First-principles data

| formula | space group | method | remark | Pockels coefficient r32 [pm/V] | Pockels coefficient r42 [pm/V] | Pockels coefficient r63 [pm/V] | Pockels coefficient r12 [pm/V] | Pockels coefficient r51 [pm/V] | Pockels coefficient r21 [pm/V] |
|---|---|---|---|---|---|---|---|---|---|
| GaSeS | P1 | r2SCAN and r2SCAN+rVV10 | signs depend on the cell's orientation | -2.82 | 2.00 | 1.95 | -1.90 | 1.73 | -1.69 |